DFT results

Ba4SiAs4 (P-43n, No. 218) by r²SCAN+rVV10 -> phonon thermal conductivity κph in the direction where it is highest, from the Boltzmann equation with r2SCAN at room temperature 1.44 W/m·K
Cu3Au-type Ni3Sn by r²SCAN -> shear modulus G 86 GPa, elastic modulus 223 GPa